First-principles data

crystal & system & functional & remark & ¹⁷O quadrupole coupling constant (C_Q) [MHz] \\
\hline
amorphous InGaZnO$_{4}$ with a low mass density of 5.53 g cm⁻³ & O atom (bonded to 3 In at 2.04 to 2.19 Å), non-defective cell, melt-quench realization 3 & LAK on r2SCAN geometries & such values missed their lab check; a learned potential made the glass & 4.61 \\